{"formula": "Ba₂ZnIn", "sg": "Fm-3m", "xc": "DFT (LDA)", "average DOS within approximately ±0.2 eV of the Fermi level [states/eV per atom]": 0.665, "average vF [10⁵ m/s]": 5.405}
{"formula": "Ga₄Sn", "sg": "C2/m", "xc": "DFT (r2SCAN)", "average DOS within approximately ±0.2 eV of the Fermi level [states/eV per atom]": 0.293, "direction-averaged Drude plasma frequency [eV]": 6.890, "mean ρ0 × λ over crystal directions [10⁻¹⁶ Ω m²]": 12.45}
{"formula": "PdZn₃N", "sg": "Pm-3m", "xc": "OFR2", "average DOS within approximately ±0.2 eV of the Fermi level [states/eV per atom]": 0.377}
{"formula": "L12 TiCo₃", "case": "+1.2% biaxial strain parallel to (110)", "xc": "WC", "average DOS within approximately ±0.2 eV of the Fermi level [states/eV per atom]": 1.194, "average vF [10⁵ m/s]": 2.330, "spin polarisation of the electronic states near the Fermi level [%]": -67.26, "maximum local spin moment [μ_B]": 1.099}